DFT results

At the PBEsol level, Mo$_5$C$_2$ (space group C2/c) shows a density ρ of 9.39 g/cm³, an energy relative to the most stable decomposition products of 47 meV atom⁻¹ and a N(E$_F$) of 0.64 per eV per atom.

According to r²SCAN, CuIn3P2Te2 (space group Fmm2) has a density ρ of 5.40 g/cm³, an energy relative to the most stable decomposition products of 29 meV atom⁻¹ and a cohesive energy (E$_{coh}$) of 3.14 eV/atom.

At the r²SCAN level, Pt8In (space group I4/mmm) shows a density ρ of 19.73 g/cm³, an energy relative to the most stable decomposition products of -1 meV atom⁻¹, a cohesive energy (E$_{coh}$) of 5.48 eV/atom and a N(E$_F$) of 1.05 per eV per atom.

At the r²SCAN level, ScW$_{24}$Mo$_7$ (space group Fm$\bar{3}$m) shows a density ρ of 16.71 g/cm³, an energy relative to the most stable decomposition products of 10 meV atom⁻¹, a cohesive energy (E$_{coh}$) of 7.33 eV/atom and a N(E$_F$) of 0.36 per eV per atom.

According to r²SCAN, Mg6Ni16Si7 (space group Fm-3m) has a density ρ of 6.05 g/cm³, a cohesive energy (E$_{coh}$) of 4.58 eV/atom and a N(E$_F$) of 0.582 per eV per atom.

According to r²SCAN, Mg$_2$IrGa$_3$ (space group Cmcm) has a density ρ of 7.64 g/cm³, an energy relative to the most stable decomposition products of 54 meV atom⁻¹, a cohesive energy (E$_{coh}$) of 3.54 eV/atom and a N(E$_F$) of 0.28 per eV per atom.

According to r²SCAN, Na$_4$SiO$_4$ (space group P$\bar{1}$) has a density ρ of 2.69 g/cm³, an energy relative to the most stable decomposition products of -71 meV atom⁻¹ and a cohesive energy (E$_{coh}$) of 4.54 eV/atom. Measurements on Na4SiO4 (P-1) find a density of 2.5 g/cm³.

At the r²SCAN level, Ni$_7$PdSi$_8$ (space group P$\bar{1}$) shows a density ρ of 6.27 g/cm³, an energy relative to the most stable decomposition products of 21 meV atom⁻¹, a cohesive energy (E$_{coh}$) of 5.09 eV/atom and a N(E$_F$) of 0.27 per eV per atom.

At the r²SCAN level, Na3La2(BO3)3 (space group Amm2) shows a density ρ of 4.10 g/cm³, an energy relative to the most stable decomposition products of -2 meV atom⁻¹ and a cohesive energy (E$_{coh}$) of 6.10 eV/atom.

At the r2SCAN+U level, Li$_4$Ni$_3$Fe$_3$W$_2$O$_{16}$ (space group Cm) shows a density ρ of 5.76 g/cm³ and an energy relative to the most stable decomposition products of 63 meV atom⁻¹.

According to r2SCAN+U, CrTiTaO6 (space group P42nm) has a density ρ of 6.48 g/cm³ and an energy relative to the most stable decomposition products of -1 meV atom⁻¹.

At the r²SCAN level, tetragonal BaO2 (space group I4/mmm) shows a density ρ of 5.65 g/cm³, an energy relative to the most stable decomposition products of -191 meV atom⁻¹ and a cohesive energy (E$_{coh}$) of 4.66 eV/atom. When it is measured, the density is 5.43 g/cm³ (tetragonal).

At the r²SCAN level, Zr$_4$Cu$_3$ (space group I4/mmm) (no spin) shows a density ρ of 7.27 g/cm³, a cohesive energy (E$_{coh}$) of 5.02 eV/atom and a N(E$_F$) of 1.329 per eV per atom.

According to optB86b-vdW, PbSb4Te7 (space group P-3m1) has a density ρ of 6.69 g/cm³ and an energy relative to the most stable decomposition products of 2 meV atom⁻¹.

At the HSE06 level, Ba$_4$Bi$_3$MgO$_{12}$ (space group Im$\bar{3}$m) shows a density ρ of 7.59 g/cm³ and an energy relative to the most stable decomposition products of 22 meV atom⁻¹.

According to HSEsol, K$_7$LiCa$_8$Bi$_8$Cl$_{48}$ (space group P1) has a density ρ of 2.88 g/cm³ and an energy relative to the most stable decomposition products of 5 meV atom⁻¹.